Calculated properties

F-43m ZnS(110) on Pbcn CaNb2O6(010); r²SCAN+rVV10; work of separation 0.67 J/m²; shortest distance across 2.01 Å; interface dipole 0.49 eV
monoclinic ZrTe₃ (001) on a cubic CdTe (110) substrate; r²SCAN+rVV10 (remark: this method failed a lab check: work of separation); work of separation 0.24 J/m²
orthorhombic Sr₂Si (100)/orthorhombic SrIn₂O₄ (001) junction; r²SCAN+rVV10 with HSE06 band edges; valence offset (film less substrate) 3.63 eV; conduction offset (film less substrate) 0.93 eV
cubic BaZrO₃ (100) on a hexagonal Ti (10-10) substrate; r²SCAN+rVV10 (remark: an idealized interface; this method failed its lab check); inverse interface capacitance with frozen ions -2.7 m²/F; added equivalent oxide thickness with frozen ions -0.9 Å